Simulation summary

fluorine-terminated silicon (100) in the 2×1 reconstruction (one F at each end of every dimer), one impact of a neutral 5 eV Cl atom, θ = 0°, impact point 0.1 Å from the uppermost Si atom, impact parameter 0.59 Å to an F at +1.5 Å and 0.10 Å to an Si at 0 Å relative to the top, Ts = 0 K, at the instant of maximum projectile force; r2SCAN meta-GGA (remark: not checked against measurements; one trajectory, not a mean); potential energy U, with U = 0 for the slab at rest and the projectile infinitely far away: 1.79 eV
monoclinic hafnium oxide, Si–Zr complex (Si_Hf–Zr_Hf), charge -1, spin 1/2, about C1 symmetry, nucleus: Zr with 7 O at 2.09 to 2.22 Å, part of the defect, 3.33 Å from the atom with the most spin; r2SCAN on HSE06 geometries (remark: the isotropic part lacks core polarization; in a test radical the isotropic part was over 25% off the all-electron value); Zr-91 spin-dipolar hyperfine constant A_dip (A∥ = A_iso + 2A_dip): 0.27 MHz
α-quartz SiO2 (space group P3221), Al on Si's site next to interstitial Li, charge +1, spin 1/2, about C1 symmetry; DD-PBE0 on HSE06 geometries (remark: HSE06, which gave the structure, may spread the hole too far); total net spin on aluminum atoms: -0.01 electrons; total net spin on lithium atoms: 0.00 electrons; total net spin on oxygen atoms: 1.02 electrons; total net spin on silicon atoms: -0.01 electrons
Ru(hfac)2(CO)2 adsorbed on Ru(0001) precovered with 0.6 hfac per nm², 1.59 nm² cell, hfac: hexafluoroacetylacetonate; rev-vdW-DF2 (remark: an adsorbed state may be short-lived); d_max(C-F) within the adsorbate: 1.39 Å
3C-silicon carbide (space group F-43m, No. 216), Si interstitial, μ_tot(q = +1) = 1 μB, μ_tot(q = 0) = 0 μB; HSE06 hybrid DFT (remark: one charge is never the lowest (negative U); such values missed their lab check); Franck–Condon energy EFC in final charge state +1, from the ground-state geometry of initial charge state 0: 0.30 eV; Huang–Rhys factor on the q = +1 potential energy surface, starting from the q = 0 structure: 4.1; effective phonon energy ħΩ in charge state +1, along the +1/0 configuration coordinate: 64 meV; Franck–Condon energy EFC in final charge state 0, from the ground-state geometry of initial charge state +1: 0.28 eV; Huang–Rhys factor on the q = 0 potential energy surface, starting from the q = +1 structure: 3.9; effective phonon energy ħΩ in charge state 0, along the +1/0 configuration coordinate: 62 meV
CH3CH(CH2)N on the Co/Si-terminated (110) surface of CoSi2; optB88-vdW//rev-vdW-DF2 (remark: the same calculation in rev-vdW-DF2 missed its lab check); formation energy referenced to gas-phase CH4, NH3 and H2: 1.62 eV
SiGe (space group F-43m) doped with 3.7×10²⁰ cm⁻³ Mn occupying 1.56% of the Si sublattice, periodically doped ordered alloy, neutral impurities, r2SCAN cell parameters from before doping, excluding SOC; LAK on r2SCAN geometries (remark: not checked against measurements; one dopant per cell can't show mixed charge states); host-band free-carrier density normalised to the dopant density: 0.00
vitreous SnO2, reaction Sn-O + H2O → Sn-OH + H-O of one molecule with one Sn-O bond, one site chosen for a low-lying TS, d(Sn–O) = 1.93 Å, ∠Sn–O–Sn = 128°, 5 O on the attacked Sn, 2 Sn on the leaving O; rev-vdW-DF2 on r2SCAN+rVV10 geometries (remark: not checked against measurements; a learned potential made the glass; the search is unsure in glasses with a metal); energy of the pre-reaction complex relative to the gas-phase molecule and the bare glass: -0.19 eV